DFT results

1. CuTlTe2 in I-42d: r²SCAN+SOC ΔE_f -0.17 eV/atom [experimental value: CuTlTe2 (phase not stated): formation enthalpy = -72.6 kJ/mol (298 K, EMF)]
2. TlMgScI2Br4 in C2: HSE06 hybrid DFT computed bandgap energy 3.87 eV
3. GeBi2S2Te2 in R3m: r²SCAN+rVV10 (remark: without LO-TO splitting) highest-frequency Γ mode without LO–TO splitting 243 cm-1
4. KSrHgSb in F-43m: WC (remark: doubtful) electron effective mass 0.19 m_e
5. CsRbTl2Hg2S4 in P2, +1% biaxial strain in the (001) plane: DFT-LDA computed bandgap energy 1.38 eV
6. Ca2PF in Pmmn, +1% biaxial strain in the (001) plane: rVV10 volume per atom 21.5 A^3/atom
7. Sr6Bi3I2Br in C2/m: HSE06 hybrid DFT calculated density 5.076 g/cm^3, average nearest-neighbor distance ⟨d_NN⟩ 3.359 Å, lattice parameter a 8.496 Å, b 14.71 Å, lattice constant c 8.281 Å, conventional unit cell angle β 110.0 degrees
8. SrAg2P4 in I4/mmm: DFT (PBEsol) (remark: without LO-TO splitting) highest-frequency Γ mode without LO–TO splitting 486 cm-1
9. Mg5ZnTe6 in P-31m, -1% uniaxial strain along [0001]: SG4 (remark: without LO-TO splitting) highest-frequency Γ mode without LO–TO splitting 300 cm-1
10. TaNb2S2Se4 in P3m1, on the lattice of TaPt2S2Se4: r²SCAN+rVV10 frequency of the lowest Γ-point optical mode (negative values denote imaginary frequencies) 31.33 cm-1
11. YCu4Zn2 in I4/mmm, +0.75% biaxial strain in the (001) plane: r²SCAN+SOC DOS within ~0.2 eV of E_F 0.450 states/eV per atom, E_strain 1.177 meV atom⁻¹, mean in-plane stress σ_∥ (positive = tensile) 1.708 GPa
12. V7Cu in Im-3m: MACE-MPA-0 (machine-learned potential) (remark: without LO-TO splitting) highest-frequency Γ mode without LO–TO splitting 249 cm-1